{"compound": "hexagonal tungsten disilicide", "space_group": "P6222, hexagonal", "system": "(0001) facet, 11.0 Å thick film", "method": "optB88-vdW", "work function [eV]": 4.55, "lab value": "WSi2 (I4/mmm): work function = 4.62 eV"}
{"compound": "zinc blende indium nitride", "system": "neutral N_i, 32-site supercell, μ_N at the N-rich limit", "method": "DFT-PBEsol", "defect formation energy [eV]": 3.35}